## monoclinic Nb$_3$P$_4$Ta (Pm, no. 6)
PBE results
density of states within about 0.4 eV of the Fermi level: 0.624 states/eV per atom

## AlB2-type vanadium diboride (P6/mmm, no. 191), Ti$_{\mathrm{V}}$ center, 1 of 8 replaced
PBE+rVV10L results
density of states within about 0.4 eV of the Fermi level: 0.402 states/eV per atom

## tetragonal NbO$_4$Zr (P$\bar{4}$m2, no. 115), -2.4% biaxial strain in the (001) plane
PBEsol results
remark: doubtful
density of states within about 0.4 eV of the Fermi level: 0.527 states/eV per atom

## orthorhombic PtSi$_2$Zr (Pmn2$_1$, no. 31), Zn$_{\mathrm{Pt}}$ center, 1 of 8 replaced
PBEsol results
density of states within about 0.4 eV of the Fermi level: 0.348 states/eV per atom